Computed values

We ran PW91 on willemite-II silicon nitride in I4̄3d (ε_biax = -1.5% in the (001) plane) and found that its energy relative to the unstrained cell is 5.110 meV/atom and its mean in-plane stress, positive in tension is -5.467 GPa.